Formula, Symmetry, System, Functional, Remark, Result
YbRuIn2, #63, keeping the YbNiIn2 lattice, DFT (r2SCAN), doubtful, density of states within about 0.2 eV of the Fermi level 1.452 states/eV per atom
GeSb2Se2Te2, #166, under 0.5 GPa, DFT (PBEsol), -, density of states within about 0.2 eV of the Fermi level 0.432 states/eV per atom
InSbSe4, #12, -, r²SCAN+rVV10, -, density of states within about 0.2 eV of the Fermi level 0.436 states/eV per atom
Au7Cu, Fmmm, -, DFT (PBEsol), -, density of states within about 0.2 eV of the Fermi level 0.278 states/eV per atom; shear modulus (Hill average) 23.82 GPa; Young's modulus (Hill average) 68.33 GPa; Poisson's ratio (Hill average) 0.434; longitudinal speed of sound in a polycrystal 3.349 km/s; transverse speed of sound in a polycrystal 1.143 km/s
Sr2RhCdN, P4/mmm, -1% uniaxial strain along [001], DFT (r2SCAN), -, "density of states within about 0.2 eV of the Fermi level 0.371 states/eV per atom; energy relative to the unstrained cell 1.979 meV/atom; uniaxial stress, positive in tension -2.365 GPa"
Mn4NiIr3, #139, -, hybrid DFT (HSE06), -, density of states within about 0.2 eV of the Fermi level 0.396 states/eV per atom; spin polarisation near the Fermi level 66.45 %; largest spin moment on one atom 3.924 μB
Ba2BiPbS6, #123, -, SCAN+rVV10, -, density of states within about 0.2 eV of the Fermi level 0.465 states/eV per atom
Hf2MoCd, P4/mmm, on the lattice of Hf2MoIn, DFT (r2SCAN), -, density of states within about 0.2 eV of the Fermi level 0.708 states/eV per atom; mean Fermi velocity 3.833 10⁵ m/s; shear modulus (Hill average) 48.81 GPa; Young's modulus (Hill average) 129.1 GPa; elastic constant C11 203.6 GPa; elastic constant C12 96.42 GPa
YbFeIn2, #63, -, DFT (r2SCAN), doubtful, density of states within about 0.2 eV of the Fermi level 1.854 states/eV per atom; spin polarisation near the Fermi level -65.99 %
PtAl4Ge, #123, -, DFT (PBEsol), -, density of states within about 0.2 eV of the Fermi level 0.230 states/eV per atom
ZrW2CrN2, #99, -, OFR2, -, density of states within about 0.2 eV of the Fermi level 0.372 states/eV per atom
Hf4InC2Sb, P-6m2, -, rMS-RPBEl, -, density of states within about 0.2 eV of the Fermi level 0.315 states/eV per atom
GdCu2Ge2, #139, -, PBEsol+SOC, -, "density of states within about 0.2 eV of the Fermi level 0.294 states/eV per atom; largest spin moment on one atom 6.736 μB; largest orbital moment on one atom, in size 0.070 μB"
BaScGa2O6, R-3, -, OFR2, -, density of states within about 0.2 eV of the Fermi level 1.302 states/eV per atom
TaW2C, #65, -, hybrid DFT (HSE06), -, density of states within about 0.2 eV of the Fermi level 0.448 states/eV per atom; mean Fermi velocity 4.712 10⁵ m/s
CrPt6Al, #123, -, DFT (PBEsol), -, density of states within about 0.2 eV of the Fermi level 1.096 states/eV per atom; spin polarisation near the Fermi level 47.33 %; largest spin moment on one atom 2.574 μB; magnetocrystalline anisotropy (positive for an easy axis) -0.055 meV/atom; magnetocrystalline anisotropy per volume (positive for an easy axis) -0.613 MJ/m³; orbital moment of the most magnetic element 0.131 μB